| Crystal | Space group | Case | Theory | Remark | Result |
|---|---|---|---|---|---|
| amorphous SiO2 with 4.1 OH per nm² | - | band of the Si-O stretch of O bonded to Hf and Si (mixed with the symmetric Hf-O stretch of O bonded to Hf and Si; the highest in wavenumber of 3 such; one mode per cell) at the reacting site after the step O-H* + (O)2HfCl2* → (O)3HfCl* + HCl (earlier: HfCl4 binds at O-H and loses Cl as HCl, then the grafted group loses Cl as HCl to another O-H), 1.5 nm² cell | PBEsol | such values missed their lab check in r2SCAN+rVV10; one small patch, and a learned potential made the glass; the product may have lower forms | band position (harmonic approximation) 1070 cm⁻¹ |
| a-InGaZnO4 with 6.9 surface OH sites per nm² | - | band of the Ga-O stretch of OH bonded to Ga and Hf (mixed with the Hf-O stretch of OH bonded to Ga and Hf; one mode per cell) at the reacting site after the step O-HfCl3* + H2O → O-HfCl2(OH)* + HCl (earlier: HfCl4 binds at O-H and loses Cl as HCl), 1.2 nm² cell | r2SCAN+rVV10 | such values missed their lab check in r2SCAN+rVV10; one small patch, and a learned potential made the glass; other bonds also changed, which the equation doesn't show; the product may have lower forms; less sure, as it couples to atoms that were held | band position (harmonic approximation) 461 cm⁻¹; harmonic frequency ω of the deuterated analog (D for H) 449 cm⁻¹ |
| GaN | - | nearest-neighbor B_Ga–V_N pair, charge +1, C3v symmetry, local vibrational mode: the 5th highest of 5, 2-fold degenerate, in a phonon gap | r²SCAN | its lab check passed, but had no case like this | harmonic wavenumber ν̃ 415 cm⁻¹; mode wavenumber in the harmonic approximation (defect B as B-10 rather than B-11) 418 cm⁻¹ |
| hydroxylated hexagonal La2O3(0001) at a coverage of 10.0 OH per nm² | - | band of the O-H stretch of weakly hydrogen-bonded OH bonded to two La (mixed with the O-H stretch of OH bonded to three La; one mode per cell), 1.2 nm² cell | r2SCAN+rVV10 | such values missed their lab check in r2SCAN+rVV10; one of several forms of this termination | band position (harmonic approximation) 3797 cm⁻¹; harmonic frequency ω of the deuterated analog (D for H) 2763 cm⁻¹ |
| Ir(111) with 0.25 ML of O in fcc hollows, (2×2) | - | band of the C-C stretch of CH bonded to two C and Ru (mixed with the bend of CH bonded to two C and Ru; the 4th highest in wavenumber of 4 such; one mode per cell) at the reacting site after the step Ru(EtCp)2 → C14H17Ru* + H* (Ru(EtCp)2 dissociates at a C-H bond of an ethyl's CH3), 1.0 nm² cell | r2SCAN+rVV10 | such values missed their lab check in r2SCAN+rVV10; the product may have lower forms | band position (harmonic approximation) 1061 cm⁻¹ |
| hexagonal GeO2 | - | nearest-neighbor F_O–H_i pair, charge 0, C1 symmetry, local vibrational mode: the highest of 3, mainly a stretch of Ge-H | PBEsol at r2SCAN's lattice | - | harmonic wavenumber ν̃ 2251 cm⁻¹ |
| a-Al2O3 with 7.2 surface OH sites per nm² | - | band of the bend of OH bonded to two Al (the 4th highest in wavenumber of 4 such; one mode per cell) at the reacting site after the step O-H* + HfCl4 → O-HfCl3* + HCl, 1.1 nm² cell | rev-vdW-DF2 | such values missed their lab check in r2SCAN+rVV10; one small patch, and a learned potential made the glass; other bonds also changed, which the equation doesn't show; the product may have lower forms | band position (harmonic approximation) 726 cm⁻¹ |
| β-Si3N4(0001) with 6.0 OH/nm² and 6.0 NH/nm² | - | band of the Si-O stretch of OH bonded to Si (4 modes per cell) at the reacting site before the step O-H* + Hf(NMe2)4 → O-Hf(NMe2)3* + HNMe2, 1.5 nm² cell | rev-vdW-DF2 | such values missed their lab check in r2SCAN+rVV10 | mean harmonic wavenumber weighted by IR intensity 890 cm⁻¹ |
| bare Ru(0001) | - | band of the bend of CH bonded to two C, Pt and Ru (the 6th highest in wavenumber of 8 such; one mode per cell) at the reacting site after the step Pt(MeCp)Me3 → C9H15Pt* + H* (Pt(MeCp)Me3 dissociates at a C-H bond of the ring's methyl), 1.0 nm² cell | rev-vdW-DF2 | such values missed their lab check in r2SCAN+rVV10; the product may have lower forms | band position (harmonic approximation) 842 cm⁻¹ |
| Rh(111) with no preadsorbed species | - | band of the bend of RhH bonded to 9 Rh and Si (mixed with the Si-Cl stretch of Cl bonded to Rh and Si; one mode per cell) at the reacting site before the step SiH2Cl* → SiH2* + Cl* (earlier: SiH2Cl2 dissociates at its bond to Cl), 1.0 nm² cell | r2SCAN+rVV10 | such values missed their lab check in r2SCAN+rVV10 | band position (harmonic approximation) 342 cm⁻¹; harmonic frequency ω of the deuterated analog (D for H) 246 cm⁻¹ |
| CdTe | - | F_Te, charge +1, C2v symmetry, local vibrational mode: the 2nd highest of 2 | RPBE at r2SCAN's lattice | - | vibrational wavenumber in the harmonic approximation using a cell with 64 sites and a single k point 199 cm⁻¹ |
| AlN(10-10) with 1 ML NH2 atop surface Al and 1 ML H atop surface N (one per site) | - | band of the bend of NH bonded to three Al (the 3rd highest in wavenumber of 4 such; one mode per cell) at the reacting site after the step N-H* + HfCl4 → N-HfCl3* + HCl, 0.9 nm² cell | rev-vdW-DF2 | the product may have lower forms | band position (harmonic approximation) 943 cm⁻¹ |
| InP | - | nearest-neighbor O_P–Si_In pair, charge 0, Cs symmetry, local vibrational mode: the 2nd highest of 8, an asymmetric P-Si-P stretch | PBEsol at r2SCAN's lattice | - | vibrational wavenumber in the harmonic approximation using a cell with 64 sites and a single k point 430 cm⁻¹ |
| Ge(111), with one H on each top Ge atom | - | band of the antisymmetric N-C stretch of CH3 bonded to N (3 modes per cell) at the reacting site after the step Ge-H* + Hf(NMe2)4 → Ge-Hf(NMe2)3* + HNMe2, 1.2 nm² cell | PBEsol | the product may have lower forms | mean harmonic wavenumber weighted by IR intensity 1171 cm⁻¹ |
| 4H-SiC | - | nearest-neighbor Si_C–N_i pair, 4H polytype, charge +1, C1 symmetry, local vibrational mode: the 3rd highest of 5, in a phonon gap | r²SCAN | its lab check passed, but had no case like this | harmonic wavenumber ν̃ 696 cm⁻¹; harmonic vibrational frequency with silicon-30 substituted for the defect's silicon-28 atom 691 cm⁻¹; ω_harm (one ¹²C → ¹³C, 2.10 Å from defect Si) 682 cm⁻¹ |
| Si(100)-(2×1), with one NH2 and one H on each dimer, and every NH2 on the same side of the row | - | band of the wag of NH2 bonded to Si (the lower in wavenumber of 2 such; one mode per cell) at the reacting site after the step N-H* + MoO2Cl2 → N-MoO2Cl* + HCl, 1.2 nm² cell | rev-vdW-DF2 | the product may have lower forms | band position (harmonic approximation) 470 cm⁻¹ |
| rhombohedral LaAlO3 | R-3c | N on O's site next to a vacancy of O, charge +3, C1 symmetry, further mode above the host's phonon bands: the 3rd highest of 3, largest on an O with 2 Al and 3 La as neighbours | r²SCAN | - | harmonic wavenumber ν̃ 832 cm⁻¹ |
| C | Fd-3m, #227 | nearest-neighbor B_C–C_i pair, charge 0, C1 but nearly Cs symmetry, local vibrational mode: the 2nd highest of 2, mainly a stretch of C-C | PBEsol at r2SCAN's lattice | - | harmonic wavenumber ν̃ 1506 cm⁻¹ |
| beta-Ga2O3 | - | nearest-neighbor Be_Ga–F_O pair, charge 0, at a 4-fold site of Ga and a 3-fold site of O, Cs symmetry, local vibrational mode: the highest of 2 | PBEsol at r2SCAN's lattice | its lab check passed, but had no case like this | harmonic wavenumber ν̃ 897 cm⁻¹ |
| hydroxylated monoclinic HfO2(-111) with terminal and bridging OH densities of 2.3 and 2.3 nm⁻² respectively | - | band of the bend of CH bonded to two C and Ru (the 6th highest in wavenumber of 6 such; 5 modes per cell) at the reacting site after the step O-H* + RuCp2 → O-Ru(C5H5)* + CpH, 1.3 nm² cell | r2SCAN+rVV10 | such values missed their lab check in r2SCAN+rVV10; the product may have lower forms | mean harmonic wavenumber weighted by IR intensity 854 cm⁻¹; harmonic frequency ω of the deuterated analog (D for H) 684 cm⁻¹ |
| hydroxylated monoclinic ZrO2(001), with 7.5 bridging OH per nm² | - | band of the O-H stretch of OH bonded to two Zr (4 modes per cell) at the reacting site before the step O-H* + HfCl4 → O-HfCl3* + HCl, 1.1 nm² cell | rev-vdW-DF2 | such values missed their lab check in r2SCAN+rVV10 | mean harmonic wavenumber weighted by IR intensity 3687 cm⁻¹ |
| Mo(110) with no preadsorbed species | - | band of the C-O stretch of O bonded to C and Mo (one mode per cell) at the reacting site after the step W(CO)6 → W(CO)5* + CO*, 1.1 nm² cell | rev-vdW-DF2 | such values missed their lab check in r2SCAN+rVV10; the product may have lower forms | band position (harmonic approximation) 1240 cm⁻¹ |
| bixbyite In2O3 | Ia-3, #206 | nearest-neighbor N_O–Ti_In pair, charge +3, C1 symmetry, local vibrational mode: the 2nd highest of 2 found about its light atoms, mainly a stretch of Ti-N | RPBE at r2SCAN's lattice | its lab check passed, but had no case like this; may lie within the host's longitudinal optical band | harmonic wavenumber ν̃ 632 cm⁻¹ |